DFT results

amorphous SiO2 with 4.1 OH per nm², reaction C5H10F3OSi* + H* → C5H11F3OSi at a full inhibitor layer of (dimethylamino)dimethyl(3,3,3-trifluoropropyl)silane (bound by SiMe2(C2H4CF3)(NMe2) + H* → SiC5H10F3* + C2H7N; 2.1 per nm²), 1.45 nm² cell by r2SCAN+rVV10 (remark: one patch of a glass that a learned potential made; the reference surface relaxed to a lower form; the slab has a lower form) → O-Si distance of the bond formed in the reaction, in the product geometry 1.66 angstrom
Mo(110), with half a layer of O in threefold hollows (2×1), MoO2Cl2 adsorbed on a full inhibitor layer of (dimethylamino)trimethylsilane (bound by SiMe3(NMe2) → SiC3H9* + C2H6N*; 1.1 per nm²), less one molecule per cell,, 1.82 nm² cell by transition-state theory on r2SCAN+rVV10 (remark: not checked against measurements; with estimated vibrations) → Arrhenius activation energy E_a,des for desorption of the intact molecule, T = 400 °C 2.51 eV, log10(ν_des / s⁻¹) for desorption of the intact molecule at 400 °C 17.8, log10 k_des (k_des in s⁻¹) for desorption of the intact molecule at 250 °C -6.4, log10 k_des (k_des in s⁻¹) for desorption of the intact molecule at 400 °C -1.0, log10 k_des (k_des in s⁻¹) for desorption of the intact molecule at 550 °C 2.4
hexagonal-phase La2O3(0001) hydroxylated to 10.0 OH groups/nm², reaction MoCl5 → MoCl4* + Cl* at a full inhibitor layer of aniline (bound by aniline + OH* → C6H6N* + H2O; 3.3 per nm²), less one molecule per cell,, 1.20 nm² periodic slab, gas held at 10 Pa by transition-state theory on rev-vdW-DF2//r2SCAN+rVV10 (remark: not checked against measurements; a product has no bond to the surface, and might desorb; a surface atom is drawn up, over an unknown barrier; from a constrained structure, not a true saddle; other bonds change too; the slab has a lower form; the surface has many forms, and lower ones may exist; with estimated vibrations) → base-10 logarithm of the reverse rate coefficient in s⁻¹ at 400 °C 7.0
amorphous Al2O3 film surface with an areal OH density of 7.2/nm², reaction O-H* + MoO2Cl2 → O-MoO2Cl* + HCl at a full inhibitor layer of (dimethylamino)dimethyl(3,3,3-trifluoropropyl)silane (bound by SiMe2(C2H4CF3)(NMe2) + H* → SiC5H10F3* + C2H7N; 1.8 per nm²), less one molecule per cell,, 1.11 nm² periodic slab, gas held at 10 Pa by transition-state theory on optB88-vdW//r2SCAN+rVV10 (remark: not checked against measurements; one patch of a glass that a learned potential made; the slab has a lower form; with estimated vibrations) → log10 of the net rate per site in s⁻¹ at 250 °C, ignoring competing reactions 4.2, log10 of the net rate per site in s⁻¹ at 400 °C, ignoring competing reactions 4.1, log10 of the net rate per site in s⁻¹ at 550 °C, ignoring competing reactions 3.7
bare (0001) face of ruthenium, tricarbonyl(trimethylenemethane)ruthenium adsorbed on a full inhibitor layer of butyltrihydroxysilane (bound by Si(nBu)(OH)3 → SiC4H11O3* + ½ H2; 5.1 per nm²), 1.57 nm² periodic slab, gas held at 10 Pa by transition-state theory on optB88-vdW//r2SCAN+rVV10 (remark: not checked against measurements; with estimated vibrations) → log10(equilibrium coverage) of the molecularly adsorbed species at 250 °C, as a fraction of sites and with reactions neglected -9.3
native oxide of molybdenum, modeled as amorphous MoO3 with 4.1 OH per nm², reaction O-H* + Ru(EtCp)2 → O-Ru(EtCp)* + EtCpH (Ru(EtCp)2 = bis(ethylcyclopentadienyl)ruthenium) at a full inhibitor layer of (dimethylamino)trimethylsilane (bound by SiMe3(NMe2) + H* → SiC3H9* + C2H7N; 2.7 per nm²), less one molecule per cell,, 1.46 nm² periodic slab, gas held at 10 Pa by transition-state theory on HSE06-D3(BJ)//r2SCAN+rVV10 (remark: not checked against measurements; one patch of a glass that a learned potential made; with estimated vibrations) → −k_B d ln k_des/d(1/T) of the gaseous product at 250 °C 1.25 eV, decadic logarithm of the rate constant for release of the gaseous product from the surface in s⁻¹ at 250 °C 6.6
amorphous HfO2 film surface with an areal OH density of 6.7/nm², reaction O-H* + Y(MeCp)3 → O-Y(MeCp)2* + MeCpH (Y(MeCp)3 = tris(methylcyclopentadienyl)yttrium), cell footprint 1.19 nm² by optB88-vdW//r2SCAN+rVV10 (remark: not checked against measurements; one patch of a glass that a learned potential made; the gaseous product is hardly bound there) → ΔE, separated reactants → adsorbed products -1.55 eV
OH-terminated disordered RuO2 layer on Ru(0001) at 3.8 OH/nm², modelling native ruthenium oxide, reaction Ru(chd)(CO)3 → Ru(chd)(CO)2* + CO (Ru(chd)(CO)3 = tricarbonyl(1,3-cyclohexadiene)ruthenium), cell footprint 1.57 nm² by r2SCAN+rVV10 (remark: this method missed its lab check on barriers; a lower, reacted state exists; a structure isn't fully relaxed; one patch of a glass that a learned potential made; other bonds change too) → activation energy E_a referenced to the adsorbed state 0.64 eV
bare (110) face of copper, reaction Ru(EtCp)2 → Ru(EtCp)* + EtCp* (Ru(EtCp)2 = bis(ethylcyclopentadienyl)ruthenium) at a full inhibitor layer of (dimethylamino)trimethylsilane (bound by SiMe3(NMe2) → SiC5H14N* + ½ H2; 1.9 per nm²), 1.08 nm² periodic slab, gas held at 10 Pa by transition-state theory on r2SCAN+rVV10 (remark: not checked against measurements; a surface atom is drawn up, over an unknown barrier; from a constrained structure, not a true saddle; the inhibitors move aside, over an unknown barrier; with estimated vibrations) → log10 A (s⁻¹), reaction from the adsorbed state, 250 °C 13.6, log10[k(250 °C)/s⁻¹] for the adsorbed precursor state reacting -24.1
bare TiN(100), reaction Y(MeCp)3 → Y(MeCp)2* + MeCp* (Y(MeCp)3 = tris(methylcyclopentadienyl)yttrium) at a full inhibitor layer of butanethiol (bound by BuSH → C4H9S* + ½ H2; 5.6 per nm²), less one molecule per cell,, 1.78 nm² cell by optB88-vdW//r2SCAN+rVV10 (remark: not checked against measurements; a surface atom is drawn up, over an unknown barrier; from a constrained structure, not a true saddle; its electronic state is in doubt; the reference layer relaxed to a lower form) → energy of the transition state with respect to the separated reactants 6.81 eV, activation energy E_a referenced to the adsorbed state 7.71 eV, ΔE_TS = E_TS(with inhibitor) − E_TS(without inhibitor), best site on each surface 7.51 eV
W(110), with half a layer of O in threefold hollows (2×1), reaction MoOCl4 → MoCl2* + O* + Cl* + Cl* (in which further bonds part too), 1.13 nm² cell by rev-vdW-DF2//r2SCAN+rVV10 (remark: not checked against measurements) → ΔE, separated reactants → adsorbed products -4.45 eV
bare (0001) face of cobalt, reaction [C4H7O]* + Hf(NMe2)4 → NMe2* + [C4H7O]Hf(NMe2)3* (Hf(NMe2)4 = tetrakis(dimethylamido)hafnium) at a full inhibitor layer of butanal (bound by butanal → C4H7O* + ½ H2; 6.1 per nm²), cell footprint 1.47 nm² by rev-vdW-DF2//r2SCAN+rVV10 (remark: not checked against measurements; from a constrained structure, not a true saddle) → energy of the transition state with respect to the separated reactants 6.67 eV, activation energy E_a referenced to the adsorbed state 7.18 eV
Cu2O(100) with 5.6 bridging OH per nm² (a model of copper's native oxide), carrying the product of O-H* + CoCp2 → O-Co(C5H5)* + CpH, reaction Co(C5H5)* + H2 → CoH(C5H5)* + H* (with that H on an atom that held the fragment), 1.43 nm² cell, gas at 10 Pa by transition-state theory on optB88-vdW//r2SCAN+rVV10 (remark: not checked against measurements; a bond of the adsorbed molecule is much longer than in the gas; a spin crossing wasn't calculated; the precursor's own reaction is doubtful; the product can fall back, so it assumes a further step that takes 1 s) → log10 of the net rate per site in s⁻¹ at 150 °C, ignoring competing reactions -3.9, log10 of the net rate per site in s⁻¹ at 250 °C, ignoring competing reactions -4.5, log10 of the net rate per site in s⁻¹ at 350 °C, ignoring competing reactions -5.4, log10 of the net rate per site in s⁻¹ at 450 °C, ignoring competing reactions -6.1
bare C54-TiSi2(001), reaction C3H9Si* → CH3* + C2H6Si* at a full inhibitor layer of (dimethylamino)trimethylsilane (bound by SiMe3(NMe2) → SiC3H9* + C2H6N*; 1.3 per nm²), 1.57 nm² cell by rev-vdW-DF2//r2SCAN+rVV10 (remark: r2SCAN+rVV10 missed its lab check on layers' densities and losses; the products may lie far above their lowest places; the slab has a lower form) → ΔE_rxn to the adsorbed products 0.55 eV
silicon (100) surface, 2×1 dimer reconstruction, with one hydrogen atom on each dimer atom, bis(acetylacetonato)dioxomolybdenum adsorbed, cell footprint 2.36 nm² by HSE06-D3(BJ)//r2SCAN+rVV10 (remark: not checked against measurements) → ΔE_ads for the molecularly adsorbed state (negative = stable) -1.02 eV
AlN(0001), with NH2 on three in four of the top Al atoms and NH3 on the rest, carrying the product of Mo(PhEt)2 → Mo(PhEt)* + PhEt, H2 adsorbed, 1.00 nm² periodic slab, gas held at 10 Pa by transition-state theory on HSE06-D3(BJ)//r2SCAN+rVV10 (remark: not checked against measurements; its electronic state is in doubt; the polar slab has an unscreened field; the precursor's own reaction is doubtful) → log10(equilibrium coverage) of the molecularly adsorbed species at 250 °C, as a fraction of sites and with reactions neglected -6.8
Ge(100) (bare, buckled dimers, p(2×2)) vs. SiO2 (amorphous, 4.1 OH nm⁻²), initial uptake of Ge2H6 with no inhibitor, precursor partial pressure 10 Pa by transition-state theory on optB88-vdW//r2SCAN+rVV10 (no better than guessing on published processes) (remark: r2SCAN+rVV10 missed its lab check on sticking probabilities; first steps on ideal surfaces, not a film's selectivity; one patch of a glass that a learned potential made; the slab has a lower form; this approach missed its lab check on selectivity; uptake on bare Ge is rough) → log10 of the uptake-rate selectivity for bare Ge over SiO2 at 400 °C 7.0, log10 of the uptake-rate selectivity for bare Ge over SiO2 at 500 °C 5.7
bare TaN(100) (cubic, distorted), reaction MoCl5 → MoCl4* + Cl*, cell footprint 1.54 nm² by RPBE//r2SCAN+rVV10 (remark: not checked against measurements; a structure isn't fully relaxed; its electronic state is in doubt; the ideal slab's distortion is peculiar to this cell) → ΔE, separated reactants → adsorbed products -5.43 eV
bare (111) face of rhodium, reaction MoCl5 → MoCl4* + Cl* at a full inhibitor layer of butanethiol (bound by BuSH → C4H9S* + ½ H2; 7.0 per nm²), 0.99 nm² periodic slab, gas held at 10 Pa by transition-state theory on r2SCAN+rVV10 (remark: not checked against measurements; a structure isn't fully relaxed; a surface atom is drawn up, over an unknown barrier; from a constrained structure, not a true saddle; r2SCAN+rVV10's magnetism here may be an artefact; the adsorbed precursor is ionized, so this holds only at about one per cell; the final products' energy is unknown; with estimated vibrations) → log10 of the net rate per site in s⁻¹ at 250 °C, ignoring competing reactions -35.4, log10 of the net rate per site in s⁻¹ at 400 °C, ignoring competing reactions -27.8, log10 of the net rate per site in s⁻¹ at 550 °C, ignoring competing reactions -23.0
bare Ir(111), reaction MoO2Cl2 → MoO2Cl* + Cl* at a full inhibitor layer of aniline (bound by aniline → aniline*; 1.3 per nm²), 1.59 nm² cell, gas at 10 Pa by transition-state theory on rev-vdW-DF2//r2SCAN+rVV10 (remark: not checked against measurements; with estimated vibrations) → log10[k(400 °C)/s⁻¹] for the adsorbed precursor state reacting 12.8
amorphous WO3 with 4.1 × 10¹⁴ OH/cm² (model of W native oxide), reaction O-H* + Mo(NMe2)4 → O-Mo(NMe2)3* + HNMe2 (Mo(NMe2)4 = tetrakis(dimethylamido)molybdenum), cell footprint 1.46 nm² by optB88-vdW//r2SCAN+rVV10 (remark: r2SCAN+rVV10 missed its lab check on barriers; a lower path may exist; one patch of a glass that a learned potential made) → activation energy E_a referenced to the adsorbed state 0.27 eV, energy of the transition state with respect to the separated reactants -1.95 eV
amorphous Si2N2O surface terminated with 1.7 NH2, 3.4 OH and 3.4 NH groups per nm², bis(ethylcyclopentadienyl)ruthenium adsorbed on a full inhibitor layer of (dimethylamino)trimethylsilane (bound by SiMe3(NMe2) + H* → SiC3H9* + C2H7N; 2.5 per nm²), cell footprint 1.18 nm² by rev-vdW-DF2//r2SCAN+rVV10 (remark: not checked against measurements; one patch of a glass that a learned potential made; the slab has a lower form) → ΔE_ads for the molecularly adsorbed state (negative = stable) -0.59 eV
Si0.5Ge0.5(100)-(2×1):H (1 H per dimer atom), reaction MoCl5 → MoCl4* + Cl* (opening one of the surface's Si-Ge bonds), cell footprint 1.22 nm² by r2SCAN+rVV10 (remark: not checked against measurements; one random arrangement of the alloy; other bonds change too) → reaction energy to the adsorbed products relative to the separated reactants (annealed surface) -1.14 eV
m-ZrO2(-111) hydroxylated with 4.5 bridging OH nm⁻², tetrakis(dimethylamido)zirconium adsorbed on a full inhibitor layer of butanethiol (bound by BuSH + OH* → C4H9S* + H2O; 3.0 per nm²), less one molecule per cell,, cell footprint 1.33 nm² by transition-state theory on HSE06-D3(BJ)//r2SCAN+rVV10 (remark: not checked against measurements; it binds more strongly between the inhibitors; with estimated vibrations) → Arrhenius activation energy E_a,des for desorption of the intact molecule, T = 250 °C 1.56 eV, log10 k_des (k_des in s⁻¹) for desorption of the intact molecule at 150 °C 6.6, log10 k_des (k_des in s⁻¹) for desorption of the intact molecule at 250 °C 10.2, log10 k_des (k_des in s⁻¹) for desorption of the intact molecule at 350 °C 12.6